With r²SCAN+rVV10, we obtain for a single Ru adatom on monolayer WS2 under 1.5% of biaxial tension (remark: this method missed its lab check on metal adatoms) an adsorption energy from the free atom (negative if bound) of -2.602 eV.
With PBEsol, we obtain for a lone Fe ad-atom on Ag(100) (remark: the same calculation in r2SCAN+rVV10 missed its lab check on metal adatoms) an adsorption energy from the free atom (negative if bound) of -3.004 eV.
Calculations on the Ga adatom on single-layer 1T-PtSe2 with r²SCAN+rVV10 (remark: this method missed its lab check on metal adatoms; may depend on the cell and k-mesh) yield an adsorption energy from the free atom (negative if bound) of -1.840 eV.
Calculations on the C adatom on single-layer 1T-ZrS2 with PBEsol (remark: not checked against measurements; the adatom is metastable, as it's lower once it enters or rearranges the surface) yield an adsorption energy from the free atom (negative if bound) of -4.859 eV.
With RPBE, we obtain for a single B adatom on Re(0001) (remark: not checked against measurements) an adsorption energy from the free atom (negative if bound) of -5.833 eV.
Calculations on a single P atom adsorbed on clean TaC(100) with rev-vdW-DF2 (remark: not checked against measurements) yield an adsorption energy from the free atom (negative if bound) of -4.302 eV.
With RPBE, we obtain for one Mn adatom on the Pt(111) surface biaxially compressed by 3% (remark: the same calculation in r2SCAN+rVV10 missed its lab check on metal adatoms) an adsorption energy from the free atom (negative if bound) of -3.440 eV.
With rev-vdW-DF2, we obtain for the Pt monomer on monolayer MoTe2 (remark: the same calculation in r2SCAN+rVV10 missed its lab check on metal adatoms) an adsorption energy from the free atom (negative if bound) of -3.510 eV.
Calculations on a single Co adatom on the Cu_0.75Ge_0.25 top layer of Cu(111) with RPBE (remark: the same calculation in r2SCAN+rVV10 missed its lab check on metal adatoms; the added element's arrangement is assumed) yield an adsorption energy from the free atom (negative if bound) of -2.241 eV.
With PBEsol, we obtain for the N adatom on single-layer 1T-HfS2 (remark: not checked against measurements; the adatom is metastable, as it's lower once it enters or rearranges the surface) an adsorption energy from the free atom (negative if bound) of -2.477 eV.
Calculations on Na adatom on adsorbate-free, siloxane-terminated α-quartz SiO2(0001), single-adatom limit with r²SCAN+rVV10 (remark: this method missed its lab check on metal adatoms) yield an adsorption energy from the free atom (negative if bound) of -0.182 eV.
With HSE06+D3(BJ)//r²SCAN+rVV10, we obtain for a single Ta adatom on monolayer h-BN under 1.5% of biaxial tension (remark: the same calculation in r2SCAN+rVV10 missed its lab check on metal adatoms; functionals disagree on its spin) an adsorption energy from the free atom (negative if bound) of -0.706 eV.